DFT results

| Crystal | Space group | Case | Method | Remark | Result |
|---|---|---|---|---|---|
| calcium-doped ZrO2, antipolar orthorhombic phase (Pbca), 3.12% of cation sites doped, 1.56% of oxygen sites vacant as compensation | - | clamped to the polar phase's (001) plane at +2% biaxial strain, in its own lowest orientation, one quasi-random Zr31CaO63 cell | r²SCAN+rVV10 | not checked against measurements | energy relative to the polar Pca21 film -22.8 meV per formula unit |
| alpha-Ga2O3 | R-3c | P on Ga's site, neutral, averaged over directions | r²SCAN + T-matrix and Boltzmann transport | this method missed its lab check | lattice thermal conductivity at 300 K (1e17 defects/cm³) 16.3 W/(m K); lattice thermal conductivity at 300 K (1e18 defects/cm³) 16.3 W/(m K); lattice thermal conductivity at 300 K (1e19 defects/cm³) 16.1 W/(m K); lattice thermal conductivity at 300 K (1e20 defects/cm³) 14.2 W/(m K); lattice thermal conductivity at 300 K (1e21 defects/cm³) 8.78 W/(m K) |
| zirconium-doped wurtzite Al0.75Sc0.25N (6.25% of the cation sites) with 2.08% compensating cation vacancies | - | (0001) film at 0% biaxial strain, one quasi-random Al32Sc12Zr3N48 cell | r²SCAN+rVV10 | - | mean Bader charge of Al 2.50 e; mean Bader charge of Sc 1.89 e; mean Bader charge of Zr 2.32 e; mean Bader charge of N -2.28 e |
| bilayer of α-In2Se3-type In2S3 (fourfold side down) on α-In2Se3-type In2S3 (fourfold side up) in AcBbA AbBcA stacking | - | sites lettered from the bottom, anions in capitals | optB86b-vdW | not checked against measurements; a layer's own planes slip at some shifts, so it may keep its form only by symmetry; sensitive to the choice of valence shells | energy relative to AcBbA BcCaB stacking 92.43 meV per unit cell; interlayer spacing between the facing atomic planes 3.685 Å |
| N_Si + H near the Al2O3/Si(001) interface | - | 3.5 Å into the Si from interface 1, the upper (001) face of Si against Al2O3 | TASK | one site in one model; shallow levels aren't counted; the passivant doesn't stay bonded at the defect | stable charge across the gap of Si 0.00 e |
| free pair of neutral potassium and tin atoms | - | lowest electronic state found, classical scattering by the repulsive part of the potential, by centre-of-mass energy | scalar-relativistic r²SCAN | not checked against measurements | momentum-transfer cross section (at 100 eV) 4.68 Å²; momentum-transfer cross section (at 300 eV) 2.73 Å²; momentum-transfer cross section (at 1000 eV) 1.40 Å²; momentum-transfer cross section (at 3000 eV) 0.692 Å² |
| interstitial O in amorphous InGaZnO4 of low density (4.75 g/cm³) | - | at a site where it rests at charge 0 as a peroxide ion, with O bonded to Ga at 1.90 Å, Ga at 1.95 Å, and O bonded to Zn at 2.07 Å, In at 2.33 Å, Fermi level at the conduction band minimum, against ½O2 | HISS | a learned potential made the glass; not checked against measurements, and a related check on crystals missed; a single hole may be bound too weakly; one site in one model | formation energy (charge -1) -0.37 eV |
| wurtzite Al0.67Sc0.33N with Zn on 2.08% of the cation sites and O on 2.08% of the anion sites | - | stress-free, one quasi-random Al31Sc16ZnN47O cell, single domain | r²SCAN | the same calculation in r2SCAN+rVV10 missed its lab check | piezoelectric constant d33 24.3 pm/V; piezoelectric constant d31 -8.6 pm/V; piezoelectric constant d15 -2.5 pm/V; piezoelectric constant d33,f of a clamped film (along c) 13.20 pm/V |
| HCHO* dissociation to CH2* and O* on the Ru(0001) surface with 1.9 preadsorbed EtCp ligands per nm² | - | 1.59 nm² cell | r²SCAN+rVV10//rev-vdW-DF2 | the same calculation in rev-vdW-DF2 missed its lab check on clean surfaces' barriers; the clean surface's cell may differ in width | energy of the transition state less that on the clean surface, both relative to the gas 0.16 eV |
| the reaction Cu(Me-amd)* + H* → Cu* + HMe-amd* on Al-terminated θ-CuAl2(001) | - | HMe-amd: N,N'-dimethylacetamidine, Me-amd: N,N'-dimethylacetamidinate | rev-vdW-DF2 | this method puts whole depositions too far uphill; the surface itself rearranges | reaction energy (each species adsorbed separately) -0.16 eV |
| NiSi2 | Fm-3m, #225 | Ti_Si | RPBE | not checked against measurements; the real crystal may never be dilute in its defects | formation energy relative to that of Ti's most stable site (extreme Ni-rich limit, where a native defect costs no energy) 0.00 eV; formation energy relative to that of Ti's most stable site (extreme Si-rich limit, where a native defect costs no energy) 0.56 eV; formation energy relative to that of Ti's most stable site (chemical potentials midway between their two extremes) 0.24 eV |
| CF3C(O)2CHC(CF3)O* fragmentation step giving CHC(CF3)O* + CF3C(O)O* on an Cu(111) slab | - | - | r²SCAN+rVV10//rev-vdW-DF2 | the same calculation in rev-vdW-DF2 missed its lab check | activation barrier from the adsorbed reactant 0.72 eV |
| gas-phase dissociative ionization e⁻ + Ru(acac)3 → Ru(acac)2 + acac⁺ (rearranged) + 2 e⁻ | - | acac: acetylacetonato | B2GP-PLYP-D3(BJ)//ωB97X-D3(BJ) | not checked against measurements | thermochemical threshold energy at 0 K 11.64 eV |
| amorphous Al2O3 with 7.2 OH per nm² | - | reaction [C4H9O3P]H* + Mo(NtBu)2(NMe2)2 → [C4H9O3P]Mo(NtBu)2(NMe2)* + HNMe2 (Mo(NtBu)2(NMe2)2 = bis(tert-butylimido)bis(dimethylamido)molybdenum) at a full inhibitor layer of butylphosphonic acid (bound by BuPO3H2 + OH* → PC4H10O3* + H2O; 5.4 per nm²), 1.11 nm² cell, gas at 10 Pa | transition-state theory on HSE06-D3(BJ)//r²SCAN+rVV10 | not checked against measurements; a chelated product may be lower; one patch of a glass that a learned potential made; the reference layer relaxed to a lower form; the slab has a lower form; with estimated vibrations | log10 of the reverse rate constant in s⁻¹ (250 °C) 10.9 |
| amorphous indium gallium zinc oxide with an atomic ratio of In:Ga:Zn = 1:1:2 | - | In atom (with a share of the trapped electrons; neighbours O at 2.14, 2.14 and 2.29 Å; nearest metal Zn at 2.63 Å; 3.89 Å from the defect) at interstitial H (charge -1; as a hydroxyl; nearest metals Zn at 2.3 Å, Zn at 2.4 Å, In at 2.5 Å, Zn at 2.8 Å and Zn at 3.1 Å) | LAK on r²SCAN geometries | such values missed their lab check, which had only other elements; a learned potential made the glass; metals trap two of the electrons, and in HSE06 such forms are almost never as stable as charge +1 | quadrupole coupling C_Q of ¹¹⁵In -295 MHz; field-gradient asymmetry η 0.74 |
| amorphous SiO2 surface bearing 4.1 OH groups per nm² | - | reaction O-H* + SiH3(NiPr2) → O-SiH3* + HNiPr2 (first ligand exchange), 1.45 nm² cell | transition-state theory on ωB97M-V//r²SCAN+rVV10 with a CCSD(T) cluster correction | r2SCAN+rVV10 missed its lab check on barriers; one patch of a glass that a learned potential made; the products lie above the transition state; the reference surface relaxed to a lower form | log10 of the rate constant of crossing the barrier in s⁻¹ (from the adsorbed state, 100 °C) 8.2; log10 of the rate constant of crossing the barrier in s⁻¹ (from the adsorbed state, 200 °C) 9.0; log10 of the rate constant of crossing the barrier in s⁻¹ (from the adsorbed state, 300 °C) 9.6; log10 of the rate constant of crossing the barrier in s⁻¹ (from the adsorbed state, 400 °C) 10.0 |